Calculated properties

rutile GeO₂ (P4₂/mnm), (As_Ge–F_O) defect complex, charge +1, spin 1/2, about Cs symmetry, nucleus: O with 1 As at 1.78 Å and 2 Ge at 1.93 to 1.95 Å, 1.78 Å from the atom with the most spin by HSE06 (remark: this charge is never the stable one) -> principal component of A(¹⁷O) with the smallest absolute value -16.8 MHz, principal component of A(¹⁷O) with the second-largest magnitude -17.3 MHz, principal component of A(¹⁷O) with the largest absolute value -33.6 MHz, core-polarization contribution to the ¹⁷O isotropic hyperfine coupling constant 3.59 MHz
m-O₂Zr, (Ge_Zr–V_O) defect complex, charge -1, spin 1/2, on the O site with 3 Zr at a mean 2.09 Å, about C1 symmetry, nucleus: O with 3 Zr at 2.07 to 2.16 Å, 2.93 Å from the atom with the most spin by HSE06 -> principal component of A(¹⁷O) with the smallest absolute value -12.3 MHz, principal component of A(¹⁷O) with the second-largest magnitude -12.4 MHz, principal component of A(¹⁷O) with the largest absolute value -18.6 MHz, core-polarization contribution to the ¹⁷O isotropic hyperfine coupling constant 1.35 MHz
m-HfO₂, (La_Hf–Cuᵢ) defect complex, charge +1, spin 1/2, about C1 symmetry, nucleus: O with 1 Cu at 1.91 Å and 3 Hf at 2.13 to 2.20 Å, 1.91 Å from the atom with the most spin by HSE06 -> principal component of A(¹⁷O) with the smallest absolute value -16.2 MHz, principal component of A(¹⁷O) with the second-largest magnitude -16.3 MHz, principal component of A(¹⁷O) with the largest absolute value -68.4 MHz, core-polarization contribution to the ¹⁷O isotropic hyperfine coupling constant 13.9 MHz
α-quartz O₂Si (P3₂21), (Sn_Si–Cuᵢ) defect complex, charge +2, spin 1/2, about C1 symmetry, nucleus: O with 2 Si at 1.68 Å and 1 Cu at 1.91 Å, 1.91 Å from the atom with the most spin by HSE06 -> principal component of A(¹⁷O) with the smallest absolute value -20.4 MHz, principal component of A(¹⁷O) with the second-largest magnitude -20.4 MHz, principal component of A(¹⁷O) with the largest absolute value -48.6 MHz, core-polarization contribution to the ¹⁷O isotropic hyperfine coupling constant 6.43 MHz